DFT results

crystal & space group & case & functional & remark & calculated Eg (direct) [eV] & expt. \\
\hline
orthorhombic ordered Sn0.25Si0.75 & #42 & +1% biaxial strain in the (001) plane, other dimensions held & DFT-LDA & doubtful: the gap is so narrow that the bands may be crossed or inverted & 0.275 & - \\
Al2PSb & P3m1 & - & revPBE & - & 0.344 & - \\
tetragonal Al1 B1 N2 & #115 & -2% biaxial strain in the (110) plane & DFT (PBEsol) & - & 2.763 & - \\
trigonal ordered Ga0.5Al0.5As & #156 & - & PW91 & - & 0.730 & - \\
3C-SiC & - & -1.2% uniaxial strain along [110] & DFT (PBEsol) & - & 4.330 & unstrained SiC (3C, F-43m): smallest direct gap = 6.0 eV (298 K) \\
cubic O1 Zn1 & #216 & at 3 GPa & GW (G0W0 from PBE) & - & 1.873 & O1 Zn1 (zinc blende, F-43m) at ambient pressure: band gap = 3.27 eV \\
trigonal ordered In0.5Al0.5N & #156 & - & DFT (PBEsol) & - & 0.932 & In0.5Al0.5N (alloy, wurtzite, P63mc): optical gap = 2.56 eV (film, sputtered on sapphire, degenerate n-type 10^20-10^21 cm-3, Burstein-Moss shifted) \\
rhombohedral ordered ZnSe0.5Te0.5 & #160 & - & DFT (PBE) & - & 0.510 & ZnSe0.5Te0.5 (alloy, F-43m): band gap = 2.12 eV \\
In1 N1 & - & at 4.5 GPa & HSEsol & - & 0.804 & In1 N1 (wurtzite, P63mc) at ambient pressure: band gap = 0.7 eV (298 K, approximate) \\
tetragonal rutile SnO2 & - & -1% uniaxial strain along [001] & DFT (r2SCAN) & - & 1.739 & unstrained SnO2 (tetragonal, P42/mnm): band gap = 3.6 eV \\
rhombohedral Ca2 I1 P1 & #166 & - & HSE06@PBE & - & 2.772 & - \\
rhombohedral ordered Sc0.5Ga0.5N & #160 & - & DFT (PBEsol) & - & 2.316 & - \\